formula, space group, system, theory, remark, result
Ba2MgRuO6, Fm-3m, "tin-on-magnesium substitution, 1 in 4", HSE06, "not the ground state; doubtful: the run may have ended in a false, metastable or unconverged electronic or spin state", DOS within ~0.4 eV of E_F 0.103 states/eV per atom; DOS spin polarization near E_F 99.96 %
B2 TiRu, Pm-3m, "Mo substituting for Ru, 1 in 16", PBEsol, -, DOS within ~0.4 eV of E_F 0.329 states/eV per atom
W4CoCuAl10, Pmmm, "germanium-on-aluminum substitution (next to 6 Al, 1 Co, 1 Cu and 4 W), 10% Ge", MS-B86bl, -, DOS within ~0.4 eV of E_F 0.389 states/eV per atom; DOS spin polarization near E_F -33.31 %; net spin magnetic moment per cell 1.671 μB; largest on-site spin moment 1.523 μB
Ta4FeP, P4/mcc, "neutral iron vacancy defect, 24-atom cell", PBEsol, -, DOS within ~0.4 eV of E_F 0.862 states/eV per atom